[r²SCAN] PdAl2 (I4/mmm): calculated E_gap = 0.00 eV
[DD-r²SCANH] Sr5MgS6 (C2/m): calculated E_gap = 4.34 eV
[LDA] Cu2AuZn3 (P4/mmm): calculated E_gap = 0.00 eV
[B3LYP] AlTe (R3m), at 3 GPa: calculated E_gap = 1.70 eV
[LDA] alpha-PbBiVO5, -1.5% uniaxial strain along [001]: calculated E_gap = 2.71 eV
[HSE06] MgZn2Cd4O7 (Imm2): calculated E_gap = 1.59 eV
[B3PW91] ordered CdTe0.75S0.25 (P-43m): calculated E_gap = 1.66 eV
[HSE06] HfTi3N4 (Pm-3m): calculated E_gap = 0.00 eV
[HSE06] MgTe (P42/mnm), at 1 GPa: calculated E_gap = 3.38 eV; vs experiment: MgTe (phase not stated) at ambient pressure: band gap 3.49 eV
[GGA-PBEsol] V2Nb2CN3 (Pmm2): calculated E_gap = 0.00 eV
[HISS] V3Mo3Sb2 (R32): calculated E_gap = 0.00 eV
[SCAN+rVV10] CsHF (C2/m): calculated E_gap = 6.04 eV
[HSE06] LiIn2SbTe2 (I-4m2), +0.75% biaxial strain in the (110) plane: calculated E_gap = 1.08 eV
[HSE06] B19 VPt, +1.5% uniaxial strain along [001]: calculated E_gap = 0.00 eV
[GW (G0W0 from r²SCAN)] GeSn3O8 (Pmmm): calculated E_gap = 2.81 eV
[LDA] CsCo2P2 (I4/mmm), -1.6% uniaxial strain along [001]: calculated E_gap = 0.00 eV